Simulation summary

Ca5 Pd2 in C2/c, relaxed using the r2SCAN functional, b the shortest axis and a the longest
functional: LAK
mean Fermi velocity: 4.32 ×10⁵ m/s

Ir1 Sn1 Y1 in Pnma, after r2SCAN structural relaxation, unit cell with b < a < c
functional: PBEsol
mean Fermi velocity: 5.09 ×10⁵ m/s

In3 Ir1 in P42/mnm, r²SCAN geometry
functional: LAK
mean Fermi velocity: 4.69 ×10⁵ m/s

Ca1 In4 Pd1 in Cmcm, geometry optimized at the r²SCAN level, axis convention a < c < b
functional: PBEsol
mean Fermi velocity: 8.81 ×10⁵ m/s

TlS in R-3m, r2SCAN structure
functional: PBEsol
remark: without dispersion, so weakly bound layers or chains may lie too far apart; it has a gap, or nearly one, in some functional, so may be no metal
mean Fermi velocity: 5.11 ×10⁵ m/s

Ge1 Y1 Zn1 in P63/mmc, r²SCAN geometry
functional: r²SCAN+SOC
mean Fermi velocity: 5.79 ×10⁵ m/s

Ca1 Hg2 in P6/mmm, r²SCAN geometry
functional: r2SCAN
mean Fermi velocity: 8.85 ×10⁵ m/s

Hf3 Si2 in P4/mbm, r²SCAN geometry
functional: r2SCAN
mean Fermi velocity: 3.85 ×10⁵ m/s